Calculated properties

1. OSG (SiCOH) with one methyl group per three Si atoms (modeled as Si30C10O55H30), reaction Si-O + HF → Si-F + H-O of one molecule with one Si-O bond, at one 1.6 Å bond picked as typical, with the attacked Si bonded to 4 O, and the leaving O to 2 Si at an angle of 164° to the bond: r2SCAN on r2SCAN+rVV10 geometries (remark: the same calculation in r2SCAN+rVV10 missed its lab check on reaction energies; the glass is a bond-switching model) reaction energy (from the free gas and the empty glass, negative if favourable) 0.03 eV
2. a 6-atom Pt cluster on hydroxylated α-Al2O3(0001), with 15.3 bridging OH per nm², lowest form found, unreacted with the surface: rev-vdW-DF2 (remark: the same calculation in r2SCAN+rVV10 missed its lab check) binding energy per atom against isolated adatoms (positive if bound) 1.84 eV, energy to detach one atom as an isolated adatom 2.69 eV, energy per atom relative to the bulk metal 2.03 eV, energy to split into adsorbed clusters of 4 and 2 atoms 3.63 eV, energy to split into adsorbed clusters of 3 and 3 atoms 3.60 eV
3. reaction of HfCl4 with H2O2 to form Hf(OOH)Cl3 and HCl in the gas phase: ωB97M-V//ωB97X-D3(BJ) Eckart tunneling factor at the highest transition state (100 °C) 1, Eckart tunneling factor at the highest transition state (200 °C) 1, Eckart tunneling factor at the highest transition state (300 °C) 1, Eckart tunneling factor at the highest transition state (400 °C) 1
4. aqueous half-reaction [Ru(NH3)3(H2O)3]³⁺ + e⁻ ⇌ [Ru(NH3)3(H2O)3]²⁺: r2SCAN-D4/SMD//B3LYP-D4 with no outer waters and a literature proton hydration energy (remark: the same calculation in ωB97M-V/SMD missed its lab check; the method's mean absolute error on like measurements is 0.26 V) standard reduction potential vs SHE 0.20 V
5. reaction Ti(C6H6)2(g) + 3 SiH3Cl(g) → TiSi2(s) + 2 C6H6(g) + SiHCl3(g) + 4 H2(g): RPBE//rev-vdW-DF2 (remark: this method missed its lab check, putting depositions too far uphill) electronic reaction energy -2.11 eV, reaction free energy with each gas at 1 bar (200 °C) -3.67 eV, reaction free energy with each gas at 1 bar (300 °C) -3.97 eV, reaction free energy with each gas at 1 bar (400 °C) -4.28 eV
6. a free-standing (001) film of 3 cation layers cut from polar orthorhombic (Pca21) ZrO2, polar axis c, with 1 × (OH⁻ added on the positive face and H⁺ added on the negative face) per 27 Å² cell: r2SCAN+rVV10 (remark: not checked against measurements) surface stress along the cell's 5.06 Å edge (positive if tensile) 1.68 N/m, surface stress perpendicular to the cell's 5.06 Å edge (positive if tensile) -0.56 N/m, magnitude of the shear surface stress along the cell's 5.06 Å edge 1.51 N/m
7. Ti-doped antipolar orthorhombic Pbca Hf0.5Zr0.5O2 with 6.25% of the cation sites occupied by Ti, clamped to the polar phase's (001) plane at 0% biaxial strain, in its own lowest orientation, one quasi-random Hf15Zr15Ti2O64 cell: r2SCAN+rVV10 mean Bader charge of Ti 2.36 e, mean Bader charge of Hf 2.73 e, mean Bader charge of Zr 2.69 e, mean Bader charge of O -1.34 e
8. aqueous oxidation of the Si-B bond of Si(OH)3-BH3⁻ (a cluster model of boron-doped silicon) by H2O2, 3 further explicit waters, etchant at 1 mol/L, one-step oxidation: LC-ωPBE-D3(BJ)/SMD//B3LYP-D4 (remark: this method missed its lab check) Gibbs energy of the reactant complex relative to the separated reactants (25 °C) 20.6 kJ/mol, Gibbs energy of the transition state relative to the separated reactants (Si-O forms, B-O forms, Si-B breaks, O-O breaks and H transfer, 25 °C) 170.5 kJ/mol, Gibbs energy of the product complex relative to the separated reactants (25 °C) -469.0 kJ/mol